Simulation summary

Within hybrid DFT (HSE06), the (001) facet of LiCaAs (Pnma) (7.8 Å thick) is found to have a computed band gap of 1.26 eV.
Cr substituting for Mo in VMo2S4 (P-1) (1 in 8) was studied in DFT-PBEsol, where its substitution energy equals 0.26 eV.
The Bi_Po defect in PoSbBr (P3m1) (site fraction 1/9) was studied in HSE06+D3(BJ), where its computed widest gap near the Fermi level equals 0.466 eV and its computed gap between filled and empty levels equals 0.000 eV.
Pd3Rh4PtAg4 (Cm) was studied in DFT-PBEsol, where its bulk modulus equals 197 GPa.